Q: What does LDA give for the (11-20) surface plane of trigonal LiNbO3 (film thickness 7.6 Å)?
A: The average nearest-neighbor distance ⟨dNN⟩ is 1.871 angstrom, the slab thickness between the outermost nuclei is 7.729 angstrom and the separation of the closest pair of atoms is 1.757 angstrom.

Task: estimate the PBE result for the (110) surface plane of tetragonal Li2ClF (P4/mmm) (film thickness 4.8 Å) (remark: doubtful: the cells may differ in a second way, such as a distortion that only some of them made, so their differences needn't come from the stated change).
Answer: average nearest-neighbor distance ⟨dNN⟩ 2.090 angstrom, slab thickness between the outermost nuclei 3.035 angstrom and separation of the closest pair of atoms 1.816 angstrom

Task: estimate the PBE+D3(BJ) result for an ultrathin sheet of hexagonal VS2 (P6_3/mmc) (thickness of 4 layers).
Answer: average nearest-neighbor distance ⟨dNN⟩ 2.341 angstrom, vertical distance between the top and bottom atoms 20.48 angstrom and average spacing between neighboring layers 5.831 angstrom

Task: estimate the PBEsol result for a (11-20) film of CdSiP2 (about 8 Å thick (on the ordered crystal's own axes), with As for the outermost P).
Answer: average nearest-neighbor distance ⟨dNN⟩ 2.298 angstrom, vertical distance between the top and bottom atoms 7.435 angstrom and substituent–host NN distance in the slab 2.260 angstrom

Q: What does PBEsol give for the (10-10) surface of MgGeN2 (R-3m) (4.3 Å film)?
A: The average nearest-neighbor distance ⟨dNN⟩ is 1.991 angstrom, the slab thickness between the outermost nuclei is 3.949 angstrom and the separation of the closest pair of atoms is 1.866 angstrom.

Task: estimate the PBEsol result for the (100) surface plane of η2-AlCu (C2/m) (film thickness 10.8 Å).
Answer: average nearest-neighbor distance ⟨dNN⟩ 2.443 angstrom, slab thickness between the outermost nuclei 9.570 angstrom and separation of the closest pair of atoms 2.320 angstrom

Task: estimate the PBEsol result for the (010) surface of PtNiGeSi (Pmc21) (5.9 Å film).
Answer: average nearest-neighbor distance ⟨dNN⟩ 2.324 angstrom, slab thickness between the outermost nuclei 4.364 angstrom and separation of the closest pair of atoms 2.286 angstrom

Task: estimate the PBEsol result for the (101) surface plane of tetragonal RhPb2 (I4/mcm) (film thickness 11.0 Å).
Answer: average nearest-neighbor distance ⟨dNN⟩ 2.780 angstrom, slab thickness between the outermost nuclei 9.415 angstrom and separation of the closest pair of atoms 2.674 angstrom

Task: estimate the LDA result for the (010) surface plane of orthorhombic CeRhAs (Pnma) (film thickness 6.5 Å).
Answer: average nearest-neighbor distance ⟨dNN⟩ 2.477 angstrom, slab thickness between the outermost nuclei 4.518 angstrom and separation of the closest pair of atoms 2.370 angstrom

Q: What does PBE give for the (11-20) surface plane of rhombohedral CdZn4Se5 (R3m) (film thickness 8.2 Å)?
A: The average nearest-neighbor distance ⟨dNN⟩ is 2.453 angstrom, the slab thickness between the outermost nuclei is 7.122 angstrom and the separation of the closest pair of atoms is 2.416 angstrom.

Q: What does LDA give for the (100) surface plane of orthorhombic Rb2PdTe2 (Immm) (film thickness 4.0 Å)?
A: The average nearest-neighbor distance ⟨dNN⟩ is 2.815 angstrom, the slab thickness between the outermost nuclei is 2.767 angstrom and the separation of the closest pair of atoms is 2.505 angstrom.

Task: estimate the PBEsol result for the (110) surface plane of gamma-MgAgSb (film thickness 4.6 Å).
Answer: average nearest-neighbor distance ⟨dNN⟩ 2.690 angstrom, slab thickness between the outermost nuclei 2.387 angstrom and separation of the closest pair of atoms 2.645 angstrom

Q: What does PBE+D3(BJ) give for an ultrathin sheet of rhombohedral TaSTe (R3m) (thickness of 3 layers)?
A: The average nearest-neighbor distance ⟨dNN⟩ is 2.576 angstrom, the vertical distance between the top and bottom atoms is 16.05 angstrom and the average spacing between neighboring layers is 6.333 angstrom.

Task: estimate the PBEsol result for the (11-20) surface plane of hexagonal NbMoN2 (P-6m2) (film thickness 8.8 Å).
Answer: average nearest-neighbor distance ⟨dNN⟩ 2.085 angstrom, slab thickness between the outermost nuclei 7.295 angstrom and separation of the closest pair of atoms 2.018 angstrom

Q: What does PBEsol give for the (010) surface plane of orthorhombic PdNiGe2 (Pmc2_1) (film thickness 6.0 Å)?
A: The average nearest-neighbor distance ⟨dNN⟩ is 2.410 angstrom, the slab thickness between the outermost nuclei is 4.743 angstrom and the separation of the closest pair of atoms is 2.396 angstrom.

Q: What does r2SCAN give for the (001) surface plane of orthorhombic NbIrSi (Pnma) (film thickness 10.9 Å)?
A: The average nearest-neighbor distance ⟨dNN⟩ is 2.478 angstrom, the slab thickness between the outermost nuclei is 9.424 angstrom and the separation of the closest pair of atoms is 2.358 angstrom.

Q: What does PBEsol give for the (11-20) surface plane of WC-type MoN (P-6m2) (film thickness 5.7 Å)?
A: The average nearest-neighbor distance ⟨dNN⟩ is 2.072 angstrom, the slab thickness between the outermost nuclei is 4.115 angstrom and the separation of the closest pair of atoms is 2.042 angstrom.

Task: estimate the PBEsol result for the (100) surface plane of orthorhombic MnFeB2 (Pmn2_1) (film thickness 8.9 Å).
Answer: average nearest-neighbor distance ⟨dNN⟩ 1.928 angstrom, slab thickness between the outermost nuclei 7.394 angstrom and separation of the closest pair of atoms 1.751 angstrom

Q: What does PBEsol give for the (11-20) surface plane of hexagonal WP (P-6m2) (film thickness 6.4 Å)?
A: The average nearest-neighbor distance ⟨dNN⟩ is 2.407 angstrom, the slab thickness between the outermost nuclei is 5.184 angstrom and the separation of the closest pair of atoms is 2.365 angstrom.

Q: What does r2SCAN give for the (11-20) surface plane of trigonal LuF3 (P-3m1) (film thickness 5.8 Å)?
A: The average nearest-neighbor distance ⟨dNN⟩ is 2.148 angstrom, the slab thickness between the outermost nuclei is 4.976 angstrom and the separation of the closest pair of atoms is 2.107 angstrom.

Task: estimate the PBE+D3(BJ) result for an ultrathin sheet of tetragonal SiV2MoO10 (P-4) (1 ML).
Answer: average nearest-neighbor distance ⟨dNN⟩ 1.674 angstrom, vertical distance between the top and bottom atoms 6.083 angstrom and lattice parameter a 6.172 angstrom

Task: estimate the PBEsol result for the (100) surface of In3N2As (Imm2) (7.5 Å film).
Answer: average nearest-neighbor distance ⟨dNN⟩ 2.190 angstrom, slab thickness between the outermost nuclei 6.948 angstrom and separation of the closest pair of atoms 2.064 angstrom

Task: estimate the PBE result for the (110) surface of Heusler FeCo2Ge (Fm-3m) (4.1 Å film).
Answer: average nearest-neighbor distance ⟨dNN⟩ 2.388 angstrom, slab thickness between the outermost nuclei 2.298 angstrom and separation of the closest pair of atoms 2.361 angstrom

Q: What does PBE give for the (110) surface of CoCuAl2 (P4/mmm) (6.1 Å film)?
A: The average nearest-neighbor distance ⟨dNN⟩ is 2.481 angstrom, the slab thickness between the outermost nuclei is 4.224 angstrom and the separation of the closest pair of atoms is 2.401 angstrom.

Task: estimate the PBE result for the (100) surface plane of tetragonal Ag2IBr (P4/nmm) (film thickness 6.4 Å).
Answer: average nearest-neighbor distance ⟨dNN⟩ 2.626 angstrom, slab thickness between the outermost nuclei 6.425 angstrom and separation of the closest pair of atoms 2.505 angstrom

Task: estimate the PBE result for the (11-20) surface plane of trigonal MgZnSe2 (P3m1) (film thickness 8.3 Å).
Answer: average nearest-neighbor distance ⟨dNN⟩ 2.463 angstrom, slab thickness between the outermost nuclei 6.724 angstrom and separation of the closest pair of atoms 2.394 angstrom

Task: estimate the PBEsol result for the (100) surface of VGeO4 (Cmmm) (9.5 Å film).
Answer: average nearest-neighbor distance ⟨dNN⟩ 1.841 angstrom, slab thickness between the outermost nuclei 8.845 angstrom and separation of the closest pair of atoms 1.786 angstrom

Q: What does PBEsol give for a (101) slab of BaZn2As2 (≈12-Å-thick layer with the outermost As substituted by Bi, indices in the ordered crystal's lattice basis)?
A: The average nearest-neighbor distance ⟨dNN⟩ is 2.695 angstrom, the vertical distance between the top and bottom atoms is 11.65 angstrom and the substituent–host NN distance in the slab is 2.635 angstrom.

Q: What does PBE give for the (110) surface plane of orthorhombic TaNbGa6 (Cmme) (film thickness 11.5 Å)?
A: The average nearest-neighbor distance ⟨dNN⟩ is 2.663 angstrom, the slab thickness between the outermost nuclei is 9.982 angstrom and the separation of the closest pair of atoms is 2.605 angstrom.

Task: estimate the PBEsol result for the (10-10) surface plane of palladosilicide (Pd2Si) (film thickness 22.4 Å).
Answer: average nearest-neighbor distance ⟨dNN⟩ 2.434 angstrom, slab thickness between the outermost nuclei 20.84 angstrom and separation of the closest pair of atoms 2.355 angstrom

Q: What does PBE give for a (100) slab of CoAl (≈8-Å-thick layer with the outermost Al substituted by Ge, indices in the ordered crystal's lattice basis)?
A: The average nearest-neighbor distance ⟨dNN⟩ is 2.440 angstrom, the vertical distance between the top and bottom atoms is 6.860 angstrom and the substituent–host NN distance in the slab is 2.456 angstrom.

Task: estimate the PBEsol result for a sheet of Hf3Se5S.
Answer: average nearest-neighbor distance ⟨dNN⟩ 2.595 angstrom, vertical distance between the top and bottom atoms 3.162 angstrom, lattice parameter a 6.385 angstrom, mean nearest-neighbour (NN) distance of selenium for a coordination number of 3 2.656 angstrom and mean nearest-neighbour (NN) distance of sulfur for a coordination number of 3 2.519 angstrom